First-principles data

When CdMgS2 (space group Pmn21) is calculated with r2SCAN, the lowest zone-centre optic mode frequency (negative when imaginary) is 50.30 1/cm, the mean clamped-ion dielectric constant is 4.514 and the n_avg (long-wavelength limit, mean over directions) is 2.125.

We ran PET-OMAD-S+D3(BJ) (machine-learned potential) on Hf2SnSSe5 (space group P3m1) and found that its lowest zone-centre optic mode frequency (negative when imaginary) is 25.21 1/cm.

We ran MACE-MPA-0 (machine-learned potential) on AuCu2Zn (space group I-4m2) and found that its lowest zone-centre optic mode frequency (negative when imaginary) is 87.53 1/cm.

When YRuCu (space group Imma, #74) (-2% biaxial strain in the (001) plane) is calculated with PBEsol, the lowest zone-centre optic mode frequency (negative when imaginary) is 120.6 1/cm.

When TaCrSiC3 (space group P3m1, #156) (on the lattice of TaMoSiC3) is calculated with r2SCAN, the lowest zone-centre optic mode frequency (negative when imaginary) is 91.22 1/cm.

We ran PBEsol on MgHfFe4 (space group F-43m, #216) and found that its lowest zone-centre optic mode frequency (negative when imaginary) is 158.1 1/cm.

We ran SevenNet-l3i5 (machine-learned potential) on TaVTi4Ga2 (space group I4/mmm) (remark: doubtful: it relaxed to a cell whose proportions differ from the given one's by over 8%) and found that its lowest zone-centre optic mode frequency (negative when imaginary) is -39.16 1/cm.

When Nb3V3C2N4 (space group P3m1, #156) is calculated with PBEsol, the lowest zone-centre optic mode frequency (negative when imaginary) is 83.22 1/cm.

We ran r2SCAN on Li2TaNbO6 (space group Amm2, #38) (-0.5% biaxial strain in the (001) plane) and found that its lowest zone-centre optic mode frequency (negative when imaginary) is 56.47 1/cm.

When LiInS2 (space group P-4m2, #115) is calculated with PET-OMat-S (machine-learned potential), the lowest zone-centre optic mode frequency (negative when imaginary) is 95.47 1/cm.

We ran PBEsol on CuZr3N (space group Pmmm, #47) and found that its lowest zone-centre optic mode frequency (negative when imaginary) is 76.71 1/cm.

We ran MACE-MPA-0 (machine-learned potential) on Ce2O2S (space group P-3m1, #164) and found that its lowest zone-centre optic mode frequency (negative when imaginary) is 100.4 1/cm.

When CoAgTe4 (space group P2/m, #10) (at 1.5 GPa) is calculated with PBEsol, the lowest zone-centre optic mode frequency (negative when imaginary) is 68.27 1/cm.

We ran r2SCAN on ZnGa2SiAs4 (space group I-42m, #121) (+1% biaxial strain in the (100) plane) and found that its lowest zone-centre optic mode frequency (negative when imaginary) is 82.56 1/cm.

We ran r2SCAN+rVV10 on Hf2SnSe4Te2 (space group P3m1, #156) and found that its lowest zone-centre optic mode frequency (negative when imaginary) is 15.33 1/cm.

We ran PBEsol on Sc2NiGa (space group P4/mmm, #123) and found that its lowest zone-centre optic mode frequency (negative when imaginary) is 104.0 1/cm.

We ran PBEsol on Sr2AgAuCu2Si4 (space group C222, #21) and found that its lowest zone-centre optic mode frequency (negative when imaginary) is 59.49 1/cm.

When InAl4P3As2 (space group Imm2) (-2.4% biaxial strain in the (001) plane) is calculated with r2SCAN, the lowest zone-centre optic mode frequency (negative when imaginary) is 65.15 1/cm.

When InAl3N3As (space group R3m, #160) (+1.5% biaxial strain in the (0001) plane, other dimensions held) is calculated with PBEsol, the lowest zone-centre optic mode frequency (negative when imaginary) is 73.21 1/cm.

We ran PET-OMat-S (machine-learned potential) on ordered Ga0.75Al0.25N (space group R3m, #160) (+0.8% uniaxial strain along [11-20]) and found that its lowest zone-centre optic mode frequency (negative when imaginary) is 104.7 1/cm.

When Mg2SCl2 (space group R-3m, #166) is calculated with r2SCAN+D3(BJ), the lowest zone-centre optic mode frequency (negative when imaginary) is 100.6 1/cm, the isotropic average of the lattice thermal conductivity tensor at 300 K is 6.253 W/m·K, the basal-plane (⊥ c) lattice thermal conductivity at T = 300 K is 8.811 W/m·K and the average lattice thermal conductivity of the isotopically pure crystal at 300 K is 6.395 W/m·K.

We ran optB86b-vdW on ScRu3C (space group Pm-3m) and found that its lowest zone-centre optic mode frequency (negative when imaginary) is 125.8 1/cm.

We ran r2SCAN on rock-salt HfN (space group Fm-3m, #225) (+5.4% shear strain between [001] and [110]) and found that its lowest zone-centre optic mode frequency (negative when imaginary) is 486.9 1/cm.

We ran PET-OMAD-S (machine-learned potential) on In4NP2Bi (space group Pmm2, #25) and found that its lowest zone-centre optic mode frequency (negative when imaginary) is 26.79 1/cm.

We ran PET-MAD-S 1.6 (machine-learned potential) on famatinite Cu3SbS4 (+2.4% biaxial strain in the (100) plane, other dimensions held) and found that its lowest zone-centre optic mode frequency (negative when imaginary) is 75.89 1/cm.

When AuAlSSe (space group Pm, #6) is calculated with rVV10, the lowest zone-centre optic mode frequency (negative when imaginary) is 47.75 1/cm.

When Ti2Ge (space group I4/mcm) is calculated with HSE06, the lowest zone-centre optic mode frequency (negative when imaginary) is 88.86 1/cm.

When Sc2HfN (space group Immm, #71) (-1.2% biaxial strain in the (001) plane) is calculated with PBEsol, the lowest zone-centre optic mode frequency (negative when imaginary) is 158.8 1/cm.

When CuGePSe (space group R3m) is calculated with r2SCAN (remark: metallic, and in good metals electrons carry most of the heat; the lattice part leaves out scattering by electrons, so may be too high), the lowest zone-centre optic mode frequency (negative when imaginary) is 64.25 1/cm, the isotropic average of the lattice thermal conductivity tensor at 300 K is 15.00 W/m·K, the basal-plane (⊥ c) lattice thermal conductivity at T = 300 K is 16.05 W/m·K and the average lattice thermal conductivity of the isotopically pure crystal at 300 K is 15.58 W/m·K.

When Mo2Pd5Ir (space group Amm2, #38) is calculated with r2SCAN, the lowest zone-centre optic mode frequency (negative when imaginary) is 69.42 1/cm.

We ran HSE06 on AuZn5 (space group P-62m) (-1.5% biaxial strain in the (0001) plane) and found that its lowest zone-centre optic mode frequency (negative when imaginary) is 82.16 1/cm.

When La2PdCuGe2 (space group P-6m2, #187) (+2.4% uniaxial strain along [1-100], other dimensions held) is calculated with SevenNet-0 (machine-learned potential), the lowest zone-centre optic mode frequency (negative when imaginary) is 41.66 1/cm.